DFT results

Compound, Space group, Case, Theory, Result
Zr3PdNi3As4, Pm, "Pd(Ni) (q = 0) center (11-fold site), periodic cell with 33 atoms", TM, electronic DOS in a window of about ±0.4 eV centered on the Fermi energy 0.377 states/eV per atom
1T-vanadium disulfide, P-3m1, -, HSE06+D3(BJ), electronic DOS in a window of about ±0.4 eV centered on the Fermi energy 0.056 states/eV per atom; spin polarization near EF 42.55 %; maximum local spin moment 1.137 μ_B
Zr2NiSi2, C2/m, -, r2SCAN, electronic DOS in a window of about ±0.4 eV centered on the Fermi energy 0.511 states/eV per atom
Mg3Y3AuAgCu, P3, "Cu(Mg) (q = 0) center, periodic cell with 27 atoms", r2SCAN, electronic DOS in a window of about ±0.4 eV centered on the Fermi energy 0.743 states/eV per atom
Hf4Ti2Al3C3, C2/c, "Al(Ti) (q = 0) center, periodic cell with 24 atoms", AM05, electronic DOS in a window of about ±0.4 eV centered on the Fermi energy 0.407 states/eV per atom
LaZnAl, P4/nmm, "Ga substituting for Al, 1 in 8", r2SCAN+SOC, electronic DOS in a window of about ±0.4 eV centered on the Fermi energy 0.690 states/eV per atom
V6Ge2P, P31m, "v(Ge) (q = 0) center, periodic cell with 27 atoms", LDA, electronic DOS in a window of about ±0.4 eV centered on the Fermi energy 0.797 states/eV per atom
La3Ir4P4, Immm, "V(La) (q = 0) center (14-fold site), periodic cell with 33 atoms", HSE06, electronic DOS in a window of about ±0.4 eV centered on the Fermi energy 0.303 states/eV per atom